Calculated properties

compound, space group, case, method, remark, result
RbKPtC2, P3m1, -, DFT-HSE06, -, volume 25.5 Å³/atom
CdP2O6, P-31m, -, r2SCAN+D4, -, formation energy -2.06 eV/atom
KF2, No. 139, -, PET-OMat-S (machine-learned potential), -, volume 18.0 Å³/atom
Sn2Ge7Si, No. 8, -, AM05, -, formation energy 0.04 eV/atom
Nb2VC3, P-3m1, -, DFT-HSE06, -, calculated band gap 0.00 eV
Sr4CoCuAg2N2, I4/mmm, -, SevenNet-l3i5 (machine-learned potential), without LO-TO splitting, highest zone-center phonon 658 cm-1
Mg4IrCu, I422, at 10 GPa, vdW-DF3-opt2, -, volume 16.1 Å³/atom
Ba2AgAsO6, No. 87, -, DFT-r2SCAN, -, volume 13.7 Å³/atom
Zr2Sn2PtS10, No. 164, P = 1.5 GPa, PET-OMat-S+D3(BJ) (machine-learned potential), -, volume 20.5 Å³/atom
WRuIrCu, No. 47, -, DFT-HSE06, -, lowest optical phonon at the zone centre (negative if imaginary) 55.65 cm⁻¹
Ti4InN2S, No. 187, -, DFT-PBEsol, -, bulk modulus 170 GPa
ZrTiZn2Cu2In2, No. 115, -, AM05, -, formation energy -0.11 eV/atom
Ca4As2BrI, R-3m, -, DFT-r2SCAN, -, electron effective mass 0.46 m_e
stannite Cu2CdSiTe4, I-42m, "-3% uniaxial strain along [100], other dimensions held", sX-LDA, -, calculated smallest direct gap 1.341 eV
MgAs3P, No. 7, -, TPSS, -, volume 22.7 Å³/atom
AsSeCl, No. 160, -, r2SCAN+D3(BJ), -, electron effective mass 0.29 m_e
Pb5S3Se2, R-3m, "-4.5% uniaxial strain along [0001], other dimensions held", DFT (LDA), -, calculated band gap 0.00 eV
CrWSi4, No. 22, -, TASK, -, calculated band gap 0.00 eV
ZrHfNiSi3, No. 38, -, r2SCAN+rVV10, doubtful: it includes the strain energy of another functional's geometry, formation energy -0.52 eV/atom
TiNb3C2N2, No. 139, -, DFT-PBEsol, -, formation energy -1.07 eV/atom
K2ZrTeO6, No. 225, -, SevenNet-0 (machine-learned potential), -, longitudinal speed of sound in a polycrystal 7.505 km/s; transverse speed of sound in a polycrystal 4.441 km/s; elastic Debye temperature 614.6 K
CaSnS2, No. 123, same cell size and shape as CaSnSe2, OFR2, doubtful: the gap is so narrow that the bands may be crossed or inverted, calculated band gap 0.09 eV
RhPtZnGa, Pmmm, -, PET-MAD-S 1.6 (machine-learned potential), -, lowest optical phonon at the zone centre (negative if imaginary) 108.5 cm⁻¹
In4AsBi3, No. 25, -, DFT-r2SCAN, -, highest zone-centre vibration of the computed cell 193.8 cm⁻¹